Task: estimate the r2SCAN ΔSCF on r2SCAN+rVV10 geometries result for a W atom (in F5W; bonded to 5 F, and to Ir of the surface) of the adsorbed product of the step WF6 → WF5* + F* on bare (111)-oriented iridium surface (coverage 0.98 per nm²) (remark: not checked against measurements; the product may have lower forms; less sure for a transition metal in a compound).
Answer: work-function-corrected W 4f7/2 binding energy shift vs. W with 6 bonded F neighbours in WF6 vapour (Φ of the adsorbate-free surface added) -6.07 eV, initial-state W 4f7/2 binding energy shift (vs. W bound to 6 F in gaseous WF6, work function of the adsorbate-free surface added) -1.89 eV and final-state (FS) term of the W 4f7/2 CLS (ref. W bound to 6 F in WF6 gas, adsorbate-free surface WF added) -4.18 eV